| Compound | System | Theory | Remark | log k (base 10, k in s⁻¹) for the surface reaction from the adsorbed state at 250 °C |
|---|---|---|---|---|
| bare (0001) face of ruthenium | reaction [C4H7O2]* + Hf(NMe2)4 → NMe2* + [C4H7O2]Hf(NMe2)3* (Hf(NMe2)4 = tetrakis(dimethylamido)hafnium) at a full inhibitor layer of butanoic acid (bound by nPrCOOH → C4H7O2* + ½ H2; 6.3 per nm²), less one molecule per cell,, 1.57 nm² cell, gas at 10 Pa | transition-state theory on rev-vdW-DF2//r²SCAN+rVV10 | not checked against measurements; from a constrained structure, not a true saddle; with estimated vibrations | -50.6 |
| bare (110) face of tungsten | reaction HfCp2Cl2 → C10H9Cl2Hf* + H* (by C-H scission; HfCp2Cl2 = dichlorobis(cyclopentadienyl)hafnium) at a full inhibitor layer of acetic acid (bound by AcOH → C2H3O2* + ½ H2; 7.4 per nm²), 1.48 nm² cell, gas at 10 Pa | transition-state theory on optB88-vdW//r²SCAN+rVV10 | not checked against measurements; from a constrained structure, not a true saddle; the inhibitors move aside, over an unknown barrier; with estimated vibrations | -48.2 |
| a-HfO2 with a surface OH coverage of 6.7 per nm² | reaction O-[C3H7Cl2Si]* + HfCp(NMe2)3 → O-Hf(C5H5)(NMe2)2* + [C3H7Cl2Si]NMe2 (HfCp(NMe2)3 = (cyclopentadienyl)tris(dimethylamido)hafnium) at a full inhibitor layer of trichloro(propyl)silane (bound by Si(nPr)Cl3 + H* → SiC3H7Cl2* + HCl; 2.5 per nm²), 1.19 nm² cell, gas at 10 Pa | transition-state theory on rev-vdW-DF2//r²SCAN+rVV10 | not checked against measurements; from a constrained structure, not a true saddle; one patch of a glass that a learned potential made; with estimated vibrations | -27.2 |
| a-SiO2 with a surface OH coverage of 4.1 per nm² | reaction [C4H10O2Si]H* + Hf(NMe2)4 → [C4H10O2Si]Hf(NMe2)3* + HNMe2 (Hf(NMe2)4 = tetrakis(dimethylamido)hafnium) at a full inhibitor layer of butyltrihydroxysilane (bound by Si(nBu)(OH)3 + H* → SiC4H11O2* + H2O; 2.8 per nm²), less one molecule per cell,, 1.45 nm² cell, gas at 10 Pa | transition-state theory on HSE06-D3(BJ)//r²SCAN+rVV10 | not checked against measurements; from a constrained structure, not a true saddle; one patch of a glass that a learned potential made; the slab has a lower form; with estimated vibrations | 12.9 |
| amorphous Si3N4 with surface densities of 4.3 NH2 and 4.3 NH per nm² | reaction N-H* + HfCp(NMe2)3 → N-Hf(C5H5)(NMe2)2* + HNMe2 (HfCp(NMe2)3 = (cyclopentadienyl)tris(dimethylamido)hafnium) at a full inhibitor layer of benzenethiol (bound by PhSH + NH2* → C6H5S* + NH3; 3.4 per nm²), 1.16 nm² cell, gas at 10 Pa | transition-state theory on HSE06-D3(BJ)//r²SCAN+rVV10 | not checked against measurements; from a constrained structure, not a true saddle; its edge-sharing tetrahedra may be unusually reactive; one patch of a glass that a learned potential made; the slab has a lower form; with estimated vibrations | -58.0 |
| bare Mo(110) | reaction Mo(NtBu)2(NMe2)2 → Mo(NtBu)(NMe2)2* + NtBu* (Mo(NtBu)2(NMe2)2 = bis(tert-butylimido)bis(dimethylamido)molybdenum) at a full inhibitor layer of aniline (bound by aniline → C6H6N* + ½ H2; 2.6 per nm²), 1.54 nm² cell, gas at 10 Pa | transition-state theory on rev-vdW-DF2//r²SCAN+rVV10 | not checked against measurements; from a constrained structure, not a true saddle; its electronic state is in doubt; with estimated vibrations | -59.9 |
| bare (111) face of copper | reaction HfCp(NMe2)3 → Hf(C5H5)(NMe2)2* + NMe2* (HfCp(NMe2)3 = (cyclopentadienyl)tris(dimethylamido)hafnium) at a full inhibitor layer of 1,3-dimethylimidazol-2-ylidene (bound by IMe → C5H7N2* + ½ H2; 3.4 per nm²), less one molecule per cell,, 1.48 nm² cell, gas at 10 Pa | transition-state theory on rev-vdW-DF2//r²SCAN+rVV10 | not checked against measurements; the inhibitors move aside, over an unknown barrier; with estimated vibrations | -18.2 |
| Cu native-oxide surrogate, Cu2O(100) with 5.6 bridging OH per square nanometer | reaction O-H* + Ru(EtCp)(NC4H4) → O-Ru(NC4H4)* + EtCpH (Ru(EtCp)(NC4H4) = (ethylcyclopentadienyl)(pyrrolyl)ruthenium), 1.43 nm² cell, gas at 10 Pa | transition-state theory on HSE06-D3(BJ)//r²SCAN+rVV10 | r2SCAN+rVV10 missed its lab check on sticking probabilities; a lower path may exist; with estimated vibrations | -10.0 |